DFT results

Q: What does RPBE ΔSCF on r2SCAN+rVV10 geometries give for a C atom (bonded to 2 H and 2 C) of intact adsorbed (2,4-dimethylpentadienyl)(ethylcyclopentadienyl)ruthenium on bare W(110) (coverage 0.88 per nm²) (remark: its lab check passed, but had no case like this; partly dissociated, with a bond stretched by over 18%)?
A: The carbon 1s electron binding energy below the Fermi level after calibration against a single experimental peak is 285.03 eV.

Task: estimate the HSE06 ΔSCF on r2SCAN+rVV10 geometries result for a C atom (in a molecule with no bond to the surface; bonded to 3 H and C) of intact adsorbed EtOH on Si(100)-(2×1) with one OH and one H coadsorbed on each dimer in a non-alternating arrangement along the row (surface coverage 0.85 nm⁻²).
Answer: C 1s BE (vs. E_vac of the adsorbate-free surface, one-point calibration to experiment) 289.52 eV